{"formula": "4H-silicon carbide", "sg": "P6₃mc", "case": "P_Si–V_Si pair, one Si(h) and one Si(k) site, total magnetic moment 2 μB in charge state +1 and 3 μB in charge state 0, metastable configuration for charge +1", "xc": "DFT-HSE06", "remark": "the same atoms are lower as another defect; may be a broken-symmetry spin state; the spin is unsure", "(+/0) defect level above the top of the valence band [eV]": 0.77, "donor ionization energy (+/0) [eV]": 2.37}
{"formula": "In dangling bond (backed by two As and two O) with added OH near the interface of Al2O3 on In-terminated InAs(001)", "case": "InAs side, 1.0 Å from interface 1, i.e. the upper (001) face of InAs with cation termination meeting Al₂O₃", "xc": "DFT-HSE06", "remark": "one site in one model; shallow levels aren't counted; a lower structure may be missing; the passivant also bonds to other atoms", "charge state stable throughout the band gap of InAs [e]": 0.00}
{"formula": "InP (indium phosphide)", "sg": "F-43m", "case": "Bi on P's site at the In core of the 90° Shockley partial, Burgers vector 1/6⟨112⟩, line along ⟨110⟩, glide plane (111), core structure: glide set, with the double-period reconstruction, one defect per 16.7 Å of line", "xc": "HSE06 on r2SCAN geometries", "remark": "the same calculation in r2SCAN missed its lab check in Si; the core shifts or is rebuilt, so it depends on the defects' spacing", "defect–dislocation interaction energy at defect charge q = 0, with attraction counted as positive [eV]": 0.71}
{"formula": "an intermediate of the gas-phase ligand exchange Ru(Me-amd)2(CO)2 + AlCl3 → Ru(Me-amd)Cl(CO)2 + Al(Me-amd)Cl2", "case": "singlet, with both the old and the new bonds; Me-amd: N,N'-dimethylacetamidinate", "xc": "r2SCAN-D4//ωB97X-D3(BJ)", "remark": "not checked against measurements", "enthalpy minus the summed enthalpies of the isolated reactants, all at 298 K [kJ/mol]": -178.8}
{"formula": "AlCpI2 adsorbed on Al-terminated NiAl(100)", "xc": "rev-vdW-DF2", "remark": "this method missed its lab check on binding energies; an adsorbate's ring lies on the surface, and has nearly left its metal", "Gibbs free energy change on adsorption (harmonic) at 200 °C and 10 Pa [eV]": -2.01, "Gibbs free energy change on adsorption (harmonic) at 300 °C and 10 Pa [eV]": -1.69, "Gibbs free energy change on adsorption (harmonic) at 400 °C and 10 Pa [eV]": -1.38}
{"formula": "borosilicate glass (BSG) with 4 B atoms per 15 Si atoms (Si₃₀B₈O₇₂ cell)", "case": "reaction Si-O + HCl → Si-Cl + H-O of one molecule with one Si-O bond, attack at Si 4-fold coordinated by O, leaving O linked to 1 B and 1 Si with a 137° bond angle, one 1.63 Å bond chosen for low product energy", "xc": "PBE0-D3(BJ) on r2SCAN+rVV10 geometries", "remark": "barely checked against measurements; the glass is a bond-switching model; probably about 0.2 eV too low, to judge by coupled cluster on molecules", "ΔE‡ (relative to the separated gas molecule and glass) [eV]": 1.20, "activation energy relative to the molecule's lowest-energy state next to the bond [eV]": 0.52}
{"formula": "amorphous Al2O3 on amorphous InGaZn4O7", "case": "O atom (bonded to 2 Al at 1.77 to 1.79 Å and 1 In at 2.09 Å; bonded to the added In; 0.1 Å into the amorphous Al2O3 from the interface) at In on Al's site (charge 0; 0.9 Å into the amorphous Al2O3 from the interface) in a stack", "xc": "r2SCAN ΔSCF on HSE06 geometries", "remark": "atoms' shifts narrowly missed their lab check; one small model of the interface", "O 1s core-level shift relative to the same atom in the defect-free structure [eV]": -0.44}
{"formula": "2H-MoS2 (P63/mmc) with P on 1.56% of the S sites (5.8×10²⁰ cm⁻³)", "case": "bulk layered crystal, periodic array of neutral dopants, at the undoped r2SCAN+rVV10 lattice, no spin-orbit coupling", "xc": "r2SCAN on r2SCAN+rVV10 geometries", "remark": "the same calculation in HSE06 missed its lab check", "computed E_g(doped) − E_g(undoped), taken between host-like band edges [eV]": -0.051}
{"formula": "Mo2C", "sg": "Pbcn", "case": "In on Mo's site, rich limits set by the pure elements or spontaneous vacancies, ignoring other compounds", "xc": "RPBE on r2SCAN geometries", "remark": "not checked against measurements", "In impurity formation energy in the Mo-rich limit, referenced to bulk In [eV]": 2.86, "In impurity formation energy in the C-rich limit, referenced to bulk In [eV]": 2.58}
{"formula": "adsorbate-free InAs(110)", "case": "reaction H2O(g) → OH* + H* (dissociative adsorption; OH goes to the In atom and H to the As atom) at two bonded surface atoms (bare In and bare As), surface cell area 1.57 nm²", "xc": "HSE06-D3(BJ)//r2SCAN+rVV10", "remark": "r2SCAN+rVV10 missed its lab check on barriers", "surface reaction barrier from the adsorbed reactant, E_act [eV]": 1.70, "apparent barrier referenced to separated reactants [eV]": 0.88, "activation energy of the reverse reaction [eV]": 0.58}
{"formula": "clean (111) surface of Cu₂O", "case": "C atom (in C2H5; bonded to 2 H and C, and to O of the surface) of reacted AlEt3 (split into C4H10Al (on Cu and O) and C2H5O (with O from the slab, with no bond to the surface)), areal coverage of 0.81 per square nanometer", "xc": "r2SCAN on r2SCAN+rVV10 geometries", "remark": "another termination may be more stable; the surface is metastable, as it has a lower form; other products may be lower; less sure, as electrons probably drifted into a level that the hole pulls down", "C Bader charge (core-hole state, incl. hole charge) [e]": -0.59, "Bader electrons gained by the adsorbate upon core-hole creation (overestimates the charge transfer)": 0.61}
{"formula": "a-InGaZnO (In:Ga:Zn = 5:1:6)", "case": "Ga atom (with a share of the trapped electrons; neighbours O at 1.87, 1.93 and 2.10 Å; H at 1.82 Å; nearest metal In at 2.77 Å; 1.59 Å from the defect) at an O vacancy holding one H (charge -1; as H on metal; the missing O was bonded to 2 In and 1 Ga; nearest metals Ga at 1.6 Å, In at 1.7 Å, In at 2.4 Å, Zn at 3.3 Å and Zn at 3.7 Å)", "xc": "DFT-r2SCAN", "remark": "such values missed their lab check; a learned potential made the glass; it may ionize in a larger cell; metals trap two of the electrons, and in HSE06 such forms are almost never as stable as charge +1", "⁷¹Ga QCC (C_Q) [MHz]": -10.8, "asymmetry η_Q of the quadrupole coupling tensor": 0.58}
{"formula": "Co", "sg": "Fm-3m", "case": "free-standing 1.84 nm thick (110) film, 15 atomic layers", "xc": "r2SCAN on rescaled PBEsol geometries", "remark": "a lower magnetic state may have been missed", "largest local magnetic moment on any atom [μ_B]": 2.00, "lowest site magnetic moment (largest moment taken as positive) [μ_B]": 1.84, "net magnetic moment per 15-atom cell (sum of atomic moments) [μ_B]": 28.43}
{"formula": "tetragonal (P42/nmc) HfO2 with Al on 6.25% of the cation sites and Mo on 3.12% of the cation sites", "case": "stress-free, one quasi-random Hf29Al2MoO64 cell", "xc": "HSE06 on r2SCAN+rVV10 geometries", "remark": "the same calculation in r2SCAN+rVV10 missed its lab check; the tetragonal cell is distorted, and is tetragonal only on average", "energy difference from the polar Pca2_1 phase, E − E(Pca2_1) [meV per formula unit]": 4.0}
{"formula": "ScAl", "sg": "Pm-3m", "xc": "RPBE on r2SCAN geometries", "formation energy per atom [eV/atom]": -0.43}
{"formula": "bilayer of GaSe-type GaInS2 (S-In-Ga-S from the bottom) on HfSe2 in AbC BaaB stacking", "case": "stacking order: bottom → top, anions: uppercase, in-plane lattices: strained to match", "xc": "DFT (LDA)", "remark": "not checked against measurements", "energy relative to AbC AccA stacking [meV per unit cell]": 20.08, "d_int (distance between the layers' facing atomic planes) [Å]": 2.969, "ΔV (top vacuum − bottom vacuum) [mV]": 278.4, "interlayer shear mode frequency in the rigid-layer approximation [cm-1]": 11.1, "rigid-layer LBM frequency [cm-1]": 27.6}
{"formula": "wurtzite gallium nitride", "case": "Li_Ga–Sn_Ga pair, Cs-symmetric defect, net charge -1", "xc": "PBEsol at r2SCAN's lattice", "average distance between the defect Li atom and 4 neighboring N atoms [Å]": 2.017}
{"formula": "solution-phase reaction Cl₂ + Si(OH)₂(SiH₃)₂ → SiCl(OH)₂(SiH₃) + SiH₃Cl (solvent: water)", "case": "non-ionized species at 1 mol·L⁻¹ in pure water, solvent not modeled explicitly", "xc": "DLPNO-CCSD(T)/CBS//B3LYP-D4 plus ωB97M-V/SMD solvation", "remark": "checked against only a few measurements", "Gibbs free energy change for the reaction at 25 °C [kJ/mol]": -393.2}
{"formula": "amorphous InGaZnO4 of low density (4.75 g/cm³)", "case": "O atom (neighbours Ga at 1.84 Å (which has 4 O), In at 2.09 Å (4 O), In at 2.14 Å (5 O); 2.75 Å from the defect) at an O vacancy (charge +2; the missing O was bonded to 2 In and 1 Ga; nearest metals In at 2.1 Å, In at 2.3 Å, Ga at 2.7 Å, Ga at 3.3 Å and Ga at 3.9 Å)", "xc": "r2SCAN with a full core hole", "remark": "such values missed their lab check; a learned potential made the glass", "O K-edge XANES onset shift (same atom, with defect minus without) [eV]": -0.45, "shift in the center of gravity of the O K-edge absorption relative to the same atom without the defect [eV]": -0.15}
{"formula": "H₂O₂(ad) → OOH(ad) + H(ad) on EtCp/Ir(111) (EtCp precoverage 1.9 × 10¹⁴ cm⁻²)", "case": "1.61 nm² surface supercell", "xc": "RPBE//rev-vdW-DF2", "remark": "any barrier to entering the layer is left out", "energy of the activated complex relative to the reactant in the gas phase [eV]": 0.65}
{"formula": "Si-substituted Pca2₁ Hf₀.₂₅Zr₀.₇₅O₂, 6.25% of cation sites", "case": "no applied stress, one SQS realization with cell contents Zr₂₃Hf₇Si₂O₆₄", "xc": "HSE06 on r2SCAN+rVV10 geometries", "remark": "not checked against measurements; a more distorted form of the stress-free polar phase is lower", "computed bandgap (counting any defect levels) [eV]": 5.56}
{"formula": "clean (0001) surface of α-quartz SiO₂, reconstructed into siloxane bridges", "case": "intact adsorbed AlCl3, areal coverage of 0.70 per square nanometer", "xc": "r2SCAN on r2SCAN+rVV10 geometries", "change in vacuum level on adsorption (after minus before) [eV]": 0.83}
{"formula": "bare W(110)", "case": "intact adsorbed AlMe2Cl, coverage 0.88 per nm²", "xc": "r2SCAN on r2SCAN+rVV10 geometries", "remark": "at best metastable, as a reacted form is lower", "WF after adsorption [eV]": 4.59}
{"formula": "bilayer of α-In2Se3-type In2S3 (fourfold side down) on α-In2Se3-type In2S3 (fourfold side up) in AcBbA AbBcA stacking", "case": "layers pressed together at 4 GPa, registry given from bottom to top, anions as capital letters", "xc": "DFT (LDA)", "remark": "not checked against measurements; a layer's own planes slip at some shifts, so it may keep its form only by symmetry", "energy (enthalpy) relative to AcBbA BcCaB stacking [meV per unit cell]": 322.73, "d_int (distance between the layers' facing atomic planes) [Å]": 3.188}
{"formula": "NO on Se's site in free-standing monolayer InSe", "xc": "rev-vdW-DF2", "remark": "a lower bound, as the guest's own compounds aren't counted; not checked against measurements", "neutral formation energy, In-rich, with N from N₂ gas and O from O₂ gas [eV]": 0.13, "neutral formation energy, Se-rich, with N from N₂ gas and O from O₂ gas [eV]": 1.02}
{"formula": "CdSe (cadmium selenide)", "sg": "P6₃mc", "case": "wurtzite, uniaxial tension along [2-1-10], all other stress components relaxed", "xc": "DFT-r2SCAN", "lowest vibrational frequency of a small supercell strained 20% in tension (rigid translations removed, imaginary shown as negative) [THz]": 0.71}
{"formula": "HfO₂/SiO₂ (IL)/Si(001)", "case": "O atom (bonded to 1 Si at 1.60 Å and 1 Hf at 2.04 Å with an angle of 124°; 2.7 Å from the defect's centre; 0.5 Å into the amorphous SiO2 from the SiO2/HfO2 interface nearest the channel's upper face) at interstitial O (charge -2; 3.1 Å into the amorphous SiO2 from the SiO2/HfO2 interface nearest the channel's upper face) in a stack", "xc": "HSE06 ΔSCF", "remark": "atoms' shifts narrowly missed their lab check; one small model of the interface; includes a wider rearrangement of the stack; atoms move off their sites", "O 1s core-level shift relative to the same atom in the defect-free structure [eV]": -2.00}
{"formula": "O vacancy in the near-interface region of SiO₂ on polar-face 4H-SiC", "case": "3.1 Å into the amorphous SiO2 from interface 1, the Si face, (0001), of 4H-SiC against SiO2, total charge 0, reaction: Si-Si + NH3 → Si-NH2 + H-Si", "xc": "DFT-r2SCAN", "remark": "one path at one site in one model; the bonds that change differ from those named; an end point may not be fully relaxed; the reactants have a lower arrangement; not checked against measurements", "forward activation energy [eV]": 1.11}
{"formula": "wurtzite AlN alloyed with Ca and Zr at 8.33% and 8.33% of the cation sites, respectively", "case": "(0001) film, biaxial strain ε = +2%, one Al₄₀Ca₄Zr₄N₄₈ quasirandom cell, lowest-lying unconstrained +P to −P path found, 48 f.u.", "xc": "r2SCAN+rVV10", "remark": "not checked against measurements", "polarization switching barrier [meV per formula unit]": 62.4}
{"formula": "H_i in a-In-Ge-O (In:Ge = 5:1)", "case": "155-atom supercell, sample 5", "xc": "DD-PBE0 + transition-state theory with r2SCAN prefactors", "remark": "a learned potential made the glass; the activation energy is too high, to judge by measurements on In-Ga-Zn oxides", "activation energy of diffusion for the defect in the +1 charge state, 100–400 °C [eV]": 1.17, "log D_0 (base 10, D_0 in cm²/s) from the Arrhenius relation D = D_0 exp(-E_a/kT), q = +1, 100 to 400 °C": -2.2}
{"formula": "La interstitial in a-W₅₀Si₂₀N₃₀", "case": "initial guess: largest voids, structure relaxed, mean across sites", "xc": "DFT-r2SCAN", "remark": "a learned potential made the glass", "Bader charge of La at its equilibrium site [e]": 1.59, "volume of the Bader basin of La at its resting site [Å³]": 18.7, "atomic magnetic moment of La at a local energy minimum [μ_B]": 0, "relaxed NN distance around La [Å]": 2.40}
{"formula": "Si₃H₈* → SiH₃SiH₂SiH₂* + H* on the Si-terminated NbSi₂(10-12) surface with 7.8 CH₃O/nm² preadsorbed", "case": "1.53 nm² surface supercell", "xc": "harmonic transition-state theory on r2SCAN+rVV10//rev-vdW-DF2", "remark": "the same calculation in rev-vdW-DF2 missed its lab check on clean surfaces' barriers; the barrier may be too high, as the path starts above the reactants' lowest state; the surface itself rearranges; the layer rearranges into a higher form than its reference, and a lower one may exist", "log10 of the reactive sticking coefficient at 300 °C, neglecting site blocking by the layer": -18.9}